Computed values

Within r2SCAN+rVV10, Cs2La2CeS6 (C2/m) (at 300 K) is found to have a κ-weighted median phonon group velocity for transport along the most conductive direction of 1.6 km s⁻¹ and a median τ of heat-carrying phonons along the κ_max direction of 7.0 ps. Within r2SCAN+rVV10, Si(SO4)2 (C2/m) (evaluated at temperature T = 300 K) is found to have a median group velocity vg of the heat carriers in the most thermally resistive direction of 1.4 km s⁻¹ and a median heat-carrier lifetime in the least thermally conductive direction of 4.8 ps.